## CH<sub>3</sub>N(CH<sub>3</sub>)CH<sub>2</sub>CHN(CH)CH<sub>3</sub>(ads) on CoAl(110) with Al/Co termination
rev-vdW-DF2 results
shortest C–Co bond length between adsorbate and surface: 1.84 Å
shortest N–Al bond length between adsorbate and surface: 2.19 Å
longest C–N bond in the adsorbed species: 1.49 Å
d_C–C of the adsorbed species: 1.54 Å

## Pt(MeCp)Me3 adsorbed on bare Co(0001), coverage 1.19 × 10¹⁴ cm⁻², molecular state
rev-vdW-DF2 results
remark: at best metastable, as a reacted form is lower in r2SCAN+rVV10
shortest bond from adsorbate C to surface Co: 2.18 Å